DFT results

Compound, System, Method, Remark, Total spin-up minus spin-down population of the Ge atoms [electrons], Total spin-up minus spin-down population of the P atoms [electrons], Total spin-up minus spin-down population of the Si atoms [electrons]
zinc blende Si0.5Ge0.5, "v_{Si}–P_{Si}, an ordered alloy, charge 0, spin 1/2, about C1 symmetry", r2SCAN on HSE06 geometries, the ground state is unsure, 0.66, 0.00, 0.34